{"compound": "Ti5Ni3Pd3Al", "space_group": "Imm2", "system": "at 6 GPa", "method": "r²SCAN", "maximum distance from Al to its first-shell neighbors [Å]": 2.552, "relative volume variation [%]": -3.413}
{"compound": "AlAg2", "space_group": "No. 59", "system": "biaxially strained by -1% in the (001) plane", "method": "r²SCAN", "maximum distance from Al to its first-shell neighbors [Å]": 2.938, "ε_⊥ (normal to the (001) plane) [%]": 0.998}
{"compound": "Al5AuMoTa", "space_group": "No. 25", "system": "biaxially strained by -0.5% in the (100) plane", "method": "r²SCAN", "maximum distance from Al to its first-shell neighbors [Å]": 3.001, "ε_⊥ (normal to the (100) plane) [%]": 0.469}
{"compound": "Al3Ni3PtCo", "space_group": "No. 38", "system": "biaxially strained by +1% in the (010) plane", "method": "r²SCAN", "maximum distance from Al to its first-shell neighbors [Å]": 2.812, "ε_⊥ (normal to the (010) plane) [%]": -0.684}